crystal	symmetry	case	theory	remark	result
CaB2SiO6	R-3	Ga substituting for B, 12.5% Ga	r2SCAN	-	unit-cell edge length a 4.667 Å; c 15.45 Å; average bond length at the dopant site (3 nearest neighbors) 1.807 Å; ΔV/V (per-atom volumes) 2.779 %
tetragonal Ga4SnSb2Te	No. 121	As_Te defect, site fraction 1/4	PBEsol	-	ΔE_sub 0.2 eV
rock salt americium phosphide	-	-	PBEsol	-	computed electronic band gap 0.0 eV
tetragonal Mg3Pd12Ag	No. 123	V_Pd^{×} defect (site 2 of 5), periodic cell with 32 atoms	PBEsol	-	density of states within about 0.4 eV of the Fermi energy 0.847 states/eV per atom
A15 Nb3Au	-	Ge_Au defect, site fraction 1/8	PBEsol	-	density of states within about 0.4 eV of the Fermi energy 1.119 states/eV per atom
hexagonal BaCdOS	No. 186	-	HSE06	-	unit-cell edge length a 4.200 Å; c 12.52 Å; D_calc 5.172 g/cm3; average nearest-neighbor distance 2.347 Å; minimum distance between any two atoms 2.124 Å
trigonal TaWSSe3	No. 164	-	HSEsol	-	density of states within about 0.4 eV of the Fermi energy 0.276 states/eV per atom
monoclinic Au3Ag2In(001) slab	No. 10	t_film = 19.2 Å	HSE06	-	density of states within about 0.2 eV of the Fermi energy 0.248 states/eV per atom
tetragonal Hf2CN(110) slab	No. 129	t_film = 9.1 Å	HSE06	doubtful: it includes the strain energy of another functional's geometry	surface energy 1.7 J/m²
CaS2O6	-	Sc_Ca defect in a sheet, site fraction 1/4	r2SCAN	-	unit-cell edge length a 5.624 Å; thickness t measured between outermost atomic centres 2.880 Å; average bond length at the dopant site (6 nearest neighbors) 2.266 Å; areal strain based on area per atom -1.080 %
Y2MnIr4Si3	P-4m2	neutral Y vacancy, 30-atom cell, from the pure elements	PBEsol	not the ground state	ΔE_f 4.8 eV
low-pressure magnesium boron nitride	-	As_N defect (5-fold site), site fraction 1/24	LDA	-	computed energy gap between occupied and unoccupied states 0.059 eV
orthorhombic La3Ni2N3SbP	No. 63	-	HSE03	-	atomic volume 17 Å^3/atom
tetragonal Na4OI2(100) slab	No. 139	t_film = 11.6 Å	PBEsol	-	ionization energy 4.4 eV
phenacite-type germanium(IV) nitride	-	Ni_Ge defect, site fraction 1/18	PBEsol	doubtful: the cell isn't fully relaxed	net μ_spin per cell 2.041 μB; maximum local spin moment 1.172 μB
tetragonal TiNb(001) slab	No. 129	t_film = 12.8 Å	r2SCAN	-	average nearest-neighbor distance 2.794 Å; separation of the film's two opposite outermost atomic planes 11.19 Å; minimum distance between any two atoms 2.768 Å